Calculated properties

| formula | case | functional | ZPE correction to the activation energy from the adsorbed state [eV] | zero-point energy correction to the TS energy with respect to the isolated reactants [eV] | ZPE correction to E_ads (before reaction) [eV] | ZPE correction to the reaction energy (separated reactants → separated products) [eV] |
|---|---|---|---|---|---|---|
| α-cristobalite SiO2(101) with 4.9 single silanols per nm² | etch step (*O)SiF3 + CH2F2(g) → *OCH2F + SiF4(g) (CH2F2 breaking the last Si-O back bond; once the site has reacted with 2 HF), 1.63 nm² cell | r2SCAN+rVV10 | -0.06 | -0.03 | 0.03 | 0.01 |
| Si(110):H (1 H per top Si) | etch step (*Si)(*SiH)2SiH + CF3(g) → (*Si)(*SiH)2Si• + CHF3(g) (CF3• taking H), 1.25 nm² surface cell | r2SCAN+rVV10 | -0.06 | -0.04 | 0.02 | 0.14 |